DFT results

According to r2SCAN meta-GGA, tetragonal Hf3H2S2 (space group I4_1/acd, #142) has a bulk modulus of 139 GPa.
According to r2SCAN meta-GGA, tetragonal TaHfBa2O6 (space group P4/mmm, #123) has a bulk modulus of 182 GPa.
At the r2SCAN meta-GGA level, tetragonal CuBiOS (space group P4/nmm, #129) shows a bulk modulus of 95 GPa.
According to r2SCAN meta-GGA, Co2O3 (space group Fddd) has a bulk modulus of 193 GPa.
At the r2SCAN+rVV10 level, tetragonal HgAg2GeTe4 (space group I-4, #82) shows a bulk modulus of 46 GPa.
According to r2SCAN meta-GGA, orthorhombic FeSi (space group Pnma, #62) has a bulk modulus of 159 GPa. Experiment gives FeSi (bcc-type cubic) a bulk modulus of 225 GPa (300 K).
According to r2SCAN meta-GGA, tetragonal BaGeAs2 (space group I-42d, #122) has a bulk modulus of 44 GPa.
According to r2SCAN+rVV10, monoclinic GaCsC7Sb2 (space group C2/m, #12) has a bulk modulus of 57 GPa.
According to r2SCAN meta-GGA, trigonal PbScIn9HfB12O36 (space group P3, #143) has a bulk modulus of 151 GPa.
At the r2SCAN+rVV10 level, tetragonal Zn2NbTiZr8Sb4 (space group I-42m, #121) shows a bulk modulus of 128 GPa.
At the r2SCAN+U+rVV10 level, orthorhombic MoSiO5 (space group Pnma, #62) shows a bulk modulus of 56 GPa.
According to r2SCAN meta-GGA, Hf3N4 (space group P21/m) has a bulk modulus of 165 GPa. Experimentally, Hf3N4 (phase not stated) has a bulk modulus of 227 GPa.
At the r2SCAN+rVV10 level, cubic In2MgS4 (space group Fd-3m, #227) shows a bulk modulus of 75 GPa.
According to DFT (PBEsol), cubic K2Cs (space group Fd-3m, #227) has a bulk modulus of 3 GPa.
At the r2SCAN meta-GGA level, Na4SiO4 (space group P-421c) shows a bulk modulus of 44 GPa.
At the r2SCAN meta-GGA level, monoclinic MgWO4·H2O (space group P2_1/c, #14) shows a bulk modulus of 40 GPa.
At the r2SCAN meta-GGA level, triclinic V6NaO15 (space group P-1, #2) shows a bulk modulus of 80 GPa.
According to r2SCAN meta-GGA, orthorhombic MnNb2Zr3Ge3 (space group Pmmn, #59) has a bulk modulus of 137 GPa.
According to r2SCAN meta-GGA, KC3H3O4N2·H2O (space group Pnnm) has a bulk modulus of 23 GPa.
According to r2SCAN+rVV10, KNaSr3Ir8Si8 (space group I4mm) has a bulk modulus of 74 GPa.
At the r2SCAN meta-GGA level, orthorhombic Ti2AgO5 (space group Cmcm, #63) shows a bulk modulus of 175 GPa.
At the r2SCAN meta-GGA level, monoclinic Cu15Se8 (space group P2_1, #4) shows a bulk modulus of 73 GPa.
At the r2SCAN meta-GGA level, rhombohedral Hf5Na2N6 (space group R-3m, #166) shows a bulk modulus of 116 GPa.
According to r2SCAN meta-GGA, tetragonal La2CaSrSb2Te2 (space group I4/mmm, #139) has a bulk modulus of 46 GPa.
According to r2SCAN+rVV10, weberite-type La3TaO7 (space group Cmcm) has a bulk modulus of 154 GPa.
According to DFT (PBEsol), orthorhombic W2NbB (space group Cmcm, #63) has a bulk modulus of 304 GPa.
At the r2SCAN meta-GGA level, stillwellite-type LaGeBO5 (space group P3_1, #144) shows a bulk modulus of 143 GPa.
According to r2SCAN meta-GGA, tetragonal V4FeMn15N20 (space group P-4, #81) has a bulk modulus of 146 GPa.
According to r2SCAN meta-GGA, hexagonal CuKTe (space group P6_3/mmc, #194) has a bulk modulus of 33 GPa.
At the r2SCAN+rVV10 level, trigonal SnTh4Y2Se12 (space group P-31m, #162) shows a bulk modulus of 30 GPa.
According to r2SCAN+rVV10, rhombohedral CuK3S2 (space group R-3c, #167) has a bulk modulus of 24 GPa.
At the r2SCAN+rVV10 level, scheelite-type ReAgO4 shows a bulk modulus of 56 GPa. As measured, it has a bulk modulus of 31 GPa.